Computed values

compound	case	theory	remark	reaction energy (final less initial state) [eV]
C adatom dangling bond above a second-layer C, backed by three Si, near the SiO2/4H-SiC interface on the polar faces	0.5 Å into the amorphous SiO2 from interface 1, the Si face, (0001), of 4H-SiC against SiO2, total charge +1, reaction: among the atoms of C-H + H in a bond of the channel, a step that breaks C-H, Si-C and Si-H and forms C-Si and C-H	HISS	one path at one site in one model; the same calculation in HSE06 missed its lab check	-2.62